Q: What does MACE-MPA-0 (machine-learned potential) give for La₃CuSnSe₇ (P6₃) (+2.4% biaxial strain in the (0001) plane, other dimensions held)?
A: The E_strain is 9.872 meV/atom and the average in-plane normal stress (+ tensile, − compressive) is 2.326 GPa.

Q: What does PBEsol give for K₂HgBr₂Cl₂ (C2/m)?
A: The E_form is -1.37 eV/atom.

Q: What does r²SCAN give for ScBiS₂ (C2/c)?
A: The a-axis lattice constant is 16.94 Å, the cell length b is 3.685 Å, the unit-cell edge length c is 6.394 Å, the crystallographic density D_x is 5.334 g/cm³, the mean nearest-neighbor separation is 2.611 Å and the β (conventional cell) is 97.19 degrees.

Task: estimate the r²SCAN result for Fr₃Cs₃H₂F₄ (C2/m).
Answer: average electronic part of the relative permittivity 2.572 and orientationally averaged refractive index in the long-wavelength limit 1.604

Task: estimate the AM05 result for Sb₃Al₂AsN₂P₂ (Cm).
Answer: calculated VBM–CBM gap 0.00 eV

Q: What does r²SCAN give for RhCu₅ (Cmmm) (+3.6% shear strain between [100] and [001]) (remark: without LO-TO splitting)?
A: The highest phonon wavenumber at q = 0 (without LO–TO splitting) is 263 cm^-1.

Q: What does PET-OMat-S (machine-learned potential) give for Y4SeS5 (P-1)?
A: The bulk modulus K is 50 GPa.

Q: What does PBEsol give for Ba₂Cu (P-3m1)?
A: The E_form is 0.08 eV/atom.

Q: What does HSEsol+SOC give for Co₂AlGe₂ (P-3m1) (-2% biaxial strain in the (0001) plane)?
A: The atomic volume is 12.4 Å3/atom.

Task: estimate the vdW-DF-C09 result for MgHfGa₂ (P4/mmm).
Answer: atomic volume 17.5 Å3/atom

Task: estimate the PBEsol result for Ga₂AlBP₄ (R3m) (-2.25% biaxial strain in the (11-20) plane, other dimensions held) (remark: without LO-TO splitting).
Answer: highest phonon wavenumber at q = 0 (without LO–TO splitting) 750 cm^-1

Task: estimate the PET-OMat-S (machine-learned potential) result for SnGe4SSe4 (R3m).
Answer: atomic volume 24.3 Å3/atom

Task: estimate the HSE06 result for WTiSiC₃ (P3m1).
Answer: atomic volume 12.0 Å3/atom

Task: estimate the r²SCAN result for Ta6Zn2GaAl3 (C2).
Answer: E_form -0.20 eV/atom

Q: What does HSE06+BSE give for smithsonite (ZnCO₃) (at 4.5 GPa)?
A: The E_b (lowest direct exciton) is 1.603 eV, the optical gap (lowest bright exciton) is 6.076 eV and the index of refraction at 589 nm (excitons included) is 1.845.
Experimentally, ZnCO3 (R-3c) at ambient pressure has a refractive index of 1.7.

Task: estimate the r²SCAN result for Ca2PtFeN (P4/mmm).
Answer: net magnetization 0.62 μB/atom

Task: estimate the PET-OMat-S (machine-learned potential) result for Nb₂Re₃ (C2/m).
Answer: lowest optical-branch frequency at the BZ center (negative for an imaginary mode) 101.2 cm^-1

Task: estimate the r²SCAN result for Ni2AuSn2 (P3m1) (at 9 GPa) (remark: without LO-TO splitting).
Answer: highest phonon wavenumber at q = 0 (without LO–TO splitting) 266 cm^-1

Task: estimate the AM05 result for CaSiF₆ (Fm-3m).
Answer: lowest optical-branch frequency at the BZ center (negative for an imaginary mode) 14.98 cm^-1, average electronic part of the relative permittivity 1.832, orientationally averaged refractive index in the long-wavelength limit 1.354 and Δn (n_e − n_o) 0.000

Q: What does r²SCAN give for Sn4AsIBr4 (Cm)?
A: The electron effective mass m* is 0.23 m_0.

Task: estimate the PET-MAD-S 1.6 (machine-learned potential) result for ordered Sn₀.₅Ge₂.₅Pb₂ (R3m).
Answer: lowest optical-branch frequency at the BZ center (negative for an imaginary mode) 22.38 cm^-1

Q: What does PET-OMAD-S (machine-learned potential) give for Li2MgGa (Fm-3m)?
A: The E_form is -0.21 eV/atom.

Task: estimate the PBEsol result for C54 TiGe₂ (Fddd) (-1% uniaxial strain along [001]).
Answer: lowest optical-branch frequency at the BZ center (negative for an imaginary mode) 93.26 cm^-1

Q: What does PET-OMAD-S (machine-learned potential) give for Hf₂SnSb₃ (P-4m2) (+1.5% biaxial strain in the (100) plane)?
A: The E_strain is 4.496 meV/atom and the average in-plane normal stress (+ tensile, − compressive) is 2.020 GPa.